DFT results

Q: What does r2SCAN+rVV10 give for one Cs atom on a free-standing pristine PtS2 monolayer with the octahedral 1T structure (at its adsorption site)?
A: The q_Bader(Cs) is 0.89 e and the closest Cs–S distance is 3.43 Å.